DFT results

Calculations on ZrGeO3 (R-3) with r2SCAN's bands fitted to HSE06's (with spin-orbit coupling) yield an Eg used (HSE06+SOC) of 2.86 eV. Calculations on defect chalcopyrite CdIn2Te4 (I-4) with r2SCAN's bands fitted to HSE06's (with spin-orbit coupling) yield an Eg used (HSE06+SOC) of 1.44 eV. Calculations on ScInS3 (Cmc21) with r2SCAN's bands fitted to HSE06's (with spin-orbit coupling) yield an Eg used (HSE06+SOC) of 2.79 eV. Calculations on YSc3S6 (P21/m) with r2SCAN's bands fitted to HSE06's (with spin-orbit coupling) yield an Eg used (HSE06+SOC) of 1.52 eV. With r2SCAN's bands fitted to HSE06's (with spin-orbit coupling), we obtain for Bi3InTe6 (R3m) an Eg used (HSE06+SOC) of 0.05 eV. With r2SCAN's bands fitted to HSE06's (with spin-orbit coupling), we obtain for BeGeAs2 (I-42d) an Eg used (HSE06+SOC) of 1.17 eV. With r2SCAN's bands fitted to HSE06's (with spin-orbit coupling), we obtain for Mg3Te2Se (Cmc21) (temperature: 600, bands: hse06, carriers: holes, doping: 19) an Eg used (HSE06+SOC) of 3.13 eV. Calculations on Pb5Ti5O14 (P1) with r2SCAN's bands fitted to HSE06's (with spin-orbit coupling) yield an Eg used (HSE06+SOC) of 1.42 eV. With r2SCAN's bands fitted to HSE06's (with spin-orbit coupling), we obtain for chalcopyrite LiInTe2 (I-42d) an Eg used (HSE06+SOC) of 2.02 eV. With r2SCAN's bands fitted to HSE06's (with spin-orbit coupling), we obtain for Y3AlO6 (Cmc21) an Eg used (HSE06+SOC) of 6.10 eV. With r2SCAN's bands fitted to HSE06's (with spin-orbit coupling), we obtain for Mg2HgS3 (Fdd2) an Eg used (HSE06+SOC) of 2.78 eV. Calculations on hexagonal GaTe with r2SCAN's bands fitted to HSE06's (with spin-orbit coupling) yield an Eg used (HSE06+SOC) of 0.78 eV. Calculations on S4N2 (P42nm) with r2SCAN's bands fitted to HSE06's (with spin-orbit coupling) yield an Eg used (HSE06+SOC) of 2.30 eV. Calculations on chalcopyrite CuGaTe2 (temperature: 600, bands: hse06, carriers: holes, doping: 19) with r2SCAN's bands fitted to HSE06's (with spin-orbit coupling) yield an Eg used (HSE06+SOC) of 1.11 eV. Calculations on Ba2SnTe3 (C2/c) with r2SCAN's bands fitted to HSE06's (with spin-orbit coupling) yield an Eg used (HSE06+SOC) of 2.14 eV. Calculations on Al2Te3 (Cc) with r2SCAN's bands fitted to HSE06's (with spin-orbit coupling) yield an Eg used (HSE06+SOC) of 2.01 eV. With r2SCAN's bands fitted to HSE06's (with spin-orbit coupling), we obtain for orthorhombic InS an Eg used (HSE06+SOC) of 1.81 eV. With r2SCAN's bands fitted to HSE06's (with spin-orbit coupling), we obtain for Mg2CdTeSe2 (Cmc21) an Eg used (HSE06+SOC) of 2.63 eV. With r2SCAN's bands fitted to HSE06's (with spin-orbit coupling), we obtain for Na5CuI4 (I4/mmm) (temperature: 300, bands: hse06, carriers: holes, doping: 19) an Eg used (HSE06+SOC) of 1.76 eV. Calculations on Mg3CdS4 (P-43m) with r2SCAN's bands fitted to HSE06's (with spin-orbit coupling) yield an Eg used (HSE06+SOC) of 3.76 eV. With r2SCAN's bands fitted to HSE06's (with spin-orbit coupling), we obtain for CuGaSnSe4 (I-4) an Eg used (HSE06+SOC) of 1.34 eV. With r2SCAN's bands fitted to HSE06's (with spin-orbit coupling), we obtain for Mg2Cd3TeS4 (I-4m2) an Eg used (HSE06+SOC) of 1.68 eV. Calculations on Mg14CdZnO16 (P4/mmm) with r2SCAN's bands fitted to HSE06's (with spin-orbit coupling) yield an Eg used (HSE06+SOC) of 4.55 eV. With r2SCAN's bands fitted to HSE06's (with spin-orbit coupling), we obtain for TlCuPSe3 (P21/c) an Eg used (HSE06+SOC) of 1.98 eV.